DFT results

- H$_2$O adsorbed on the Mo(110) surface precovered with 1.7 × 10^14 C$_6$H$_6$/cm², periodic surface cell of 1.75 square nanometres: optB88-vdW//rev-vdW-DF2 (remark: the same calculation in rev-vdW-DF2 missed its lab check on clean surfaces; the clean surface's cell may differ in width) shift in adsorption energy vs. the clean surface (positive if weaker) 0.04 eV
- C vacancy near the interface of nitrided SiO$_2$ on the polar faces of 4H-SiC, 0.8 Å into the 4H-SiC from interface 2, the C face, (000-1), of 4H-SiC against nitrided SiO2, at a site bonded to 1 O + 3 Si, Fermi level at the VBM of 4H-SiC, against graphite: HSE06 (remark: one site in one model; not checked against measurements) formation energy, charge state +1 -0.21 eV, formation energy, charge state 0 0.54 eV, formation energy, charge state -1 3.86 eV, formation energy, charge state -2 7.29 eV
- HfO$_2$($\bar{1}$11) (monoclinic, fluorinated, F coverage 18.3 nm⁻²), F atom (bonded to W; F-W 1.82 Å) of intact adsorbed WF6, adsorbed at a surface density of 0.76 × 10¹⁴ per cm²: r2SCAN ΔSCF on r2SCAN+rVV10 geometries (remark: not checked against measurements; the surface is metastable, as it has a lower form; a bond of the surface opens; less sure, as electrons probably drifted into a level that the hole pulls down) ΔBE(F 1s) vs. F bonded to W in WF$_6$(g) 0.44 eV, F 1s BE shift due to final-state effects, referenced to F bound to W in WF$_6$ vapor -0.98 eV
- HfZrO4 [Pc], N on O's site, on the O site with 2 Hf + 1 Zr neighbours at a mean 2.11 Å, net spin 1 μB at charge +2 and 0 μB at charge +1, in a metastable form at charge +1: r2SCAN (remark: the host also self-traps holes; such barriers missed their lab check, and real ones can be far lower) Marcus barrier for hole capture in charge state +1 0.01 eV
- amorphous gallium zinc oxide with an atomic Ga:Zn ratio of 1:1, O atom (bonded to 1 Ga and 2 Zn; 3.31 Å from the defect) at interstitial H (charge +1; as a hydroxyl; nearest metals Zn at 2.5 Å, Ga at 2.5 Å, Zn at 2.5 Å, Zn at 2.6 Å and Ga at 2.8 Å): LAK on r2SCAN geometries (remark: such values missed their lab check; a learned potential made the glass; includes a lasting rearrangement of the glass) C_Q (e²qQ/h) of ¹⁷O 4.83 MHz
- monoclinic ZrO$_2$ [P2$_1$/c, monoclinic], Ga$_\text{Zr}$-Ge$_\text{Zr}$ complex, charge 0, spin 1/2, about C1 symmetry, nucleus: O with 1 Ga at 1.91 Å and 2 Zr at 2.21 to 2.25 Å, 2.26 Å from the atom with the most spin: DD-PBE0 on HSE06 geometries (remark: a lower, rearranged state exists) isotropic hyperfine interaction with the oxygen-17 nucleus -62.9 MHz, ¹⁷O dipolar hyperfine coupling T (A∥ = a$_{iso}$ + 2T) -61.5 MHz, quadrupolar coupling constant χ of oxygen-17 -4.84 MHz, local spin population from Voronoi analysis 0.377 electrons
- α-cristobalite SiO2(101) with 4.9 single silanols per nm², etch step (*O)2HfF2 + HF(g) → (*O)HfF3 + *OH (HF breaking the Hf-O back bond; once the site has reacted with 1 HF; Hf in place of the reacting Si atom; the site also has a dative bond to *OH), 1.63 nm² cell: HSE06-D3(BJ)//r2SCAN+rVV10 (remark: the path runs on past a lower adduct) calculated E$_g$ of the thin slab with adsorbed products, surface states included 7.57 eV
- amorphous In-Ga-Zn-O (In:Ga:Zn = 3:2:1), O atom (bonded to 2 In and 1 Ga; to 2 In and 2 Ga without the defect; 3.34 Å from the defect) at an O vacancy (charge +2; the missing O was bonded to 3 In; nearest metals In at 2.0 Å, In at 2.3 Å, In at 2.4 Å, Ga at 3.1 Å and Ga at 3.4 Å): r2SCAN (remark: not checked against measurements; a learned potential made the glass; without the cell's charged background, about 0.2 eV higher per unit of positive charge; with the core hole its sign may differ) initial-state O 1s binding energy relative to the average for oxygen in the defect-free film 0.03 eV, O 1s binding energy shift in the initial-state approximation, relative to the same atom without the defect -0.09 eV
- β-Si$_3$N$_4$(0001) (NH$_2$: 6.0 nm⁻², NH: 6.0 nm⁻²), band of the antisymmetric N-H stretch of weakly hydrogen-bonded NH2 bonded to Si (one mode per cell) at the reacting site after the step N-H* + Hf(NMe2)4 → N-Hf(NMe2)3* + HNMe2, slab model with a cell area of 1.5 nm²: PBEsol (remark: not checked against measurements; the product may have lower forms) infrared intensity per cell for polarization perpendicular to the surface 0.4 km/mol
- the gas-phase insertion SiBr4 + SiF2 → SiBr3SiBrF2: ωB97X-D3(BJ) length of the reacting Si–Br bond in the first reactant 2.18 angstrom, Mayer bond index for the Si-Br bond that reacts in the first reactant 1.26, Hirshfeld atomic charge on silicon in reactant 1 0.25 e
- bare Si(111)-(2×2) with adatoms and rest atoms, etch step SF4(g) → F (on 1 Si) + SF3 (on 1 Si) (SF4 breaking its S-F bond), in-plane supercell area: 1.54 nm2: transition-state theory on r2SCAN+rVV10 (remark: not checked against measurements) log10 of the rate per empty site in s⁻¹ for gas-phase reactant at 1 Torr crossing the barrier at 600 °C 3.6, log10 of the rate constant (s⁻¹) from the adsorbed state at 25 °C 9.3, log10 of the rate constant (s⁻¹) from the adsorbed state at 250 °C 10.5, log10 of the rate constant (s⁻¹) from the adsorbed state at 600 °C 11.2
- amorphous indium gallium oxide with an atomic In:Ga ratio of 1:5, Ga atom (bonded to 4 O at 1.85 to 1.88 Å) (the higher in coupling of 2 such), undefected host, quenched structure no. 5: r2SCAN (remark: such values missed their lab check; a learned potential made the glass) ⁷¹Ga quadrupolar coupling constant C_Q 12.5 MHz, asymmetry parameter of the nuclear quadrupole interaction 0.89